With r²SCAN+D3(BJ)-ATM, we obtain for V2MoWO10 in P-4 (remark: not the ground state) a net magnetization of 0.1 μ_B/atom. With r²SCAN, we obtain for Ti2Pt2AlSb in I-42d (remark: doubtful) a hole effective mass (harmonic mean over directions) of 0.994 m0.